Computed values

orthorhombic Y$_2$W$_3$O$_{12}$ [Pba2, no. 32] / r2SCAN0 / magnetic moment per atom 0.00 μ_B/atom
rhombohedral KCdCl$_3$ [R$\bar{3}$, no. 148] / r2SCAN+rVV10 / magnetic moment per atom 0.00 μ_B/atom
monoclinic Y$_5$N$_3$F$_4$ [C2/m, no. 12] / r2SCAN+D4 (remark: the magnetic order is undecided) / magnetic moment per atom 0.00 μ_B/atom
cubic Pa$_4$Ru$_7$As$_6$ [Im$\bar{3}$m, no. 229] / r2SCAN / magnetic moment per atom 0.00 μ_B/atom
orthorhombic GaO [Pbca, no. 61] / r2SCAN / magnetic moment per atom 0.00 μ_B/atom
Pd2B [P42/mnm] / r2SCAN / magnetic moment per atom 0.00 μ_B/atom
SbN [R3m] / r2SCAN / magnetic moment per atom 0.00 μ_B/atom
orthorhombic BaSr$_2$Be$_4$Si$_4$B$_4$O$_{21}$ [Pmn2$_1$, no. 31] / r2SCAN / magnetic moment per atom 0.00 μ_B/atom
cubic BaPbNbVO$_6$ [F$\bar{4}$3m, no. 216] / r2SCAN / magnetic moment per atom 0.00 μ_B/atom
tetragonal Cs$_2$AuH$_2$I [P4/mmm, no. 123] / r2SCAN+rVV10 / magnetic moment per atom 0.00 μ_B/atom
orthorhombic BaMgCdAs$_2$ [Cmme, no. 67] / HSE06+D3 / magnetic moment per atom 0.00 μ_B/atom
orthorhombic MgAl$_2$SiN$_4$ [Pmn2$_1$, no. 31] / r2SCAN+rVV10 / magnetic moment per atom 0.00 μ_B/atom